Calculated properties

Within r2SCAN, a freestanding 1.09-nm-thick (112)-oriented thin film of Nb1 P1 in I4_1md (10 atomic layers, unlike faces with the top one Nb-terminated, with 3.4 Cl atoms/nm² adsorbed in an ordered layer on the top face, 300 K, current along [1-10]) (remark: not checked against measurements; magnetic here, unlike the bulk, perhaps spuriously; functionals differ widely on its moments) is found to have a ballistic conductance divided by width (G_b/W) of 2.55 G₀/nm, an area-specific ballistic conductance G_bal/A of 0.180 ×10¹⁵ S/m², a ballistic conductance per unit area normalised by its bulk value of 2.73, a ratio of electrical conductivity to that of the bulk for a common constant relaxation time of 1.01, a relative contribution of the majority spin channel to the total ballistic conductance of 63 % and a G_bal/G_bal,clean along the same crystal direction of 1.04.